According to r2SCAN+rVV10, Nb2MoTe2Se4 in #160 has a magnitude of the Nb spin magnetic moment with spin-orbit coupling of 0.53 μ_B and a net spin moment μS from a spin-orbit calculation of 1.70 μB per formula unit. At the r2SCAN shifted to the HSE06 gap + SOC level, CsBiMgI6 in P312 shows a calculated absorption onset energy minus bandgap of 0.01 eV, a threshold energy for direct absorption of 10 per micrometer of 2.61 eV, a direct absorption coefficient at 589 nm of 0.00 per μm and a photovoltaic efficiency limit of a 0.5 μm film from direct optical transitions of 12.2 %. According to r2SCAN meta-GGA, ZnGa4Al4 in I4/mmm has a N(EF) of 0.36 per eV per atom. According to r2SCAN meta-GGA, LaCoSb3 in Pbcm has an electric field gradient (EFG) Vzz at cobalt nuclei of 1.73 ×10²¹ V/m², an electric field gradient asymmetry η at the cobalt nucleus of 0.94, a Co quadrupolar coupling constant CQ (absolute value) of 17.6 MHz and a frequency of the uppermost Co NQR line of 3.41 MHz.